Calculated properties

szomolnokite (FeSO4·H2O) in C2/c, no. 15 by r2SCAN+rVV10 → second-order elastic constant C33 73.5 GPa, second-order elastic constant C44 25.3 GPa, second-order elastic constant C66 26.9 GPa
uraninite (uranous oxide) by vdW-DF3-opt2 → second-order elastic constant C33 387 GPa, second-order elastic constant C44 76.1 GPa, second-order elastic constant C66 76.1 GPa; vs experiment: C44 64.1 GPa (cubic, single crystal, 298 K)
chalcopyrite copper indium ditelluride by SCAN → second-order elastic constant C33 67.0 GPa, second-order elastic constant C44 30.2 GPa, second-order elastic constant C66 30.7 GPa
EuPO4 (europium orthophosphate) in P2_1/c, no. 14 by B3LYP → second-order elastic constant C33 169 GPa, second-order elastic constant C44 56.8 GPa, second-order elastic constant C66 52.4 GPa
orthorhombic calcium zirconium trioxide by PBE+D3 → second-order elastic constant C33 256 GPa, second-order elastic constant C44 80.7 GPa, second-order elastic constant C66 91.4 GPa
KF in Fm-3m by optB88-vdW → second-order elastic constant C33 79.6 GPa, second-order elastic constant C44 12.5 GPa, second-order elastic constant C66 12.5 GPa; vs experiment: C44 12.5 GPa (cubic, single crystal, 298 K)
lanthanum zirconium oxide pyrochlore by B3LYP → second-order elastic constant C33 277 GPa, second-order elastic constant C44 90.8 GPa, second-order elastic constant C66 90.8 GPa
NaCl-type caesium fluoride by LAK → second-order elastic constant C33 61.3 GPa, second-order elastic constant C44 6.9 GPa, second-order elastic constant C66 6.9 GPa; vs experiment: C44 7.75 GPa (300 K)